{"compound": "hexagonal Zr₃Tc₂OsSn₃", "space_group": "P6̄2m", "method": "DFT-r2SCAN", "E_form [eV/atom]": -0.4}
{"compound": "As2Te3", "space_group": "P63mc", "experiment": "As2Te3 (C2/m): formation enthalpy -38 kJ/mol", "method": "rev-vdW-DF2", "E_form [eV/atom]": 0.0}